Calculated properties

At the rVV10 level, vanadium on the S site in GaS in R-3m (25% V-doped) (remark: doubtful: the moment doesn't fit the electron count, so bands are partly filled on this k-mesh) shows a net μ_spin per cell of 1.622 μB and a maximum site-projected spin moment of 1.397 μB.